First-principles data

## La₂Pt₄PdGa₃ [C222], substitutional Ge on the Ga site (8-fold site), 1 of 9 replaced
GGA-PBEsol results
remark: doubtful: it relaxed to a cell whose proportions differ from the given one's by over 8%
substitution energy E_sub: 0.15 eV

## SrAl₂Te₄ [Cccm], substitutional Si on the Al site, 1 of 8 replaced
r²SCAN results
substitution energy E_sub: 2.15 eV